Task: estimate the DFT (LDA) result for monoclinic BiSbS3 [Cm] (remark: doubtful: it includes the strain energy of another functional's geometry).
Answer: Sb2S3–Bi2S3 mixing energy (C2/m endmembers as reference) 3.536 meV/atom